First-principles data

crystal	space group	functional	elastic shear modulus [GPa]	Young modulus [GPa]	experiment
Co$_{2}$Pd$_{3}$	P4$_{1}$32	r²SCAN	59	159	-
K$_{2}$SrTc$_{2}$O$_{5}$F$_{2}$	P4/nmm	r²SCAN	55	142	-
BeTiN$_{2}$	P$\bar{4}$m2	r2SCAN+rVV10	79	209	-
Li5AsH2	Cmmm	r2SCAN+rVV10	33	74	-
iron(III) oxychloride	Pca2$_{1}$	r2SCAN+U	9	21	-
CdTh$_{5}$Te$_{4}$	P4/mmm	r2SCAN+rVV10	46	117	-
ThC	C2/m	r²SCAN	57	141	-
MgFeCo2	R-3m	r²SCAN	63	163	-
NaCa$_{2}$Se	P4/nmm	r²SCAN	15.4	37.6	-
BaMoO3	P4/mmm	r2SCAN+U	98	248	BaMoO3 (cubic perovskite, Pm-3m): shear modulus 94 GPa
Ti$_{3}$W$_{5}$Co$_{2}$	P4/mmm	r²SCAN	108	278	-
Sc$_{3}$Ir$_{3}$SiP$_{2}$	P$\bar{6}$2m	r²SCAN	113	285	-
Mg$_{3}$MnNi$_{3}$Rh	R$\bar{3}$m	r²SCAN	57	146	-
Mg$_{3}$Fe$_{2}$PdO$_{4}$(BO$_{3}$)$_{2}$	Pbam	r2SCAN+U	79	204	-
LiNiOF	Pmmn	r2SCAN+U	63	159	-
NiCr2GeO6	R3	r²SCAN	118	303	-
Nb$_{6}$Mn$_{6}$Ge$_{4}$BSb	P$\bar{6}$2m	r²SCAN	98	244	-
Mn$_{5}$SiO$_{12}$	Cmmm	r2SCAN+U	138	351	-
Ti$_{2}$FeRh$_{2}$Sn$_{2}$	R3m	r²SCAN	64	166	-
Li3Be2(PO4)F4	I-4	r²SCAN	31	79	-
Fe$_{3}$GaGe$_{2}$	P6/mmm	r²SCAN	78	194	-
Mn$_{3}$N	Amm2	r²SCAN	88	204	-
WC-type vanadium(III) nitride	P$\bar{6}$m2	r²SCAN	278.9	664	VN (Fm-3m): shear modulus 159 GPa (isotropic average); VN (NaCl type, Fm-3m): Young's modulus 357 GPa
GaAl$_{3}$O$_{6}$	P$\bar{1}$	r2SCAN+rVV10	104	267	-